Simulation summary

| Crystal | Case | Method | Remark | Adsorbate binding energy Eb (more negative = stronger binding) [eV] |
|---|---|---|---|---|
| Ti(OMe)4 adsorbed on α-quartz SiO2(0001) with 9.7 geminal silanols per nm² | adsorbed as the whole molecule, 0.70 per square nanometre | HSE06-D3//r2SCAN+rVV10 | the same calculation in r2SCAN+rVV10 missed its lab check; counts from the monomer, though the vapour can be largely dimers | -0.96 |
| OH + chlorinated monoclinic HfO₂(1̄11) system with 2.3 terminal and 6.9 bridging Cl per nm² | adsorbed as the whole molecule, 0.76 per square nanometre | rev-vdW-DF2//r2SCAN+rVV10 | not checked against measurements; a bond of the surface opens | -2.23 |
| CHF₃/β-Si₃N₄(0001) with 6.0 NH₂ and 6.0 NH per nm² | adsorbed as the whole molecule, 0.67 per square nanometre | HSE06-D3//r2SCAN+rVV10 | not checked against measurements | -0.39 |
| B(OEt)3 adsorbed on hydroxylated α-Al2O3(0001), with 15.3 bridging OH per nm² | adsorbed as the whole molecule, 0.73 per square nanometre | RPBE-D3//r2SCAN+rVV10 | not checked against measurements | -1.02 |
| acetylacetone (enol) adsorbed on Si(110), with one H on each top Si atom | adsorbed as the whole molecule, 0.80 per square nanometre | RPBE-D3//r2SCAN+rVV10 | not checked against measurements; at best metastable, as a reacted form is lower in r2SCAN+rVV10 | -0.38 |
| HI on the 0.25 ML hcp-O (2×2) precovered Ru(0001) surface | adsorbed as the whole molecule, 0.99 per square nanometre | vdW-DF2 | not checked against measurements; at best metastable, as a reacted form is lower in r2SCAN+rVV10 | -0.57 |
| SiH2(NMe2)2 adsorbed on bare Mo(110) | adsorbed as the whole molecule, 0.89 per square nanometre | r2SCAN+rVV10 | this method missed its lab check | -3.52 |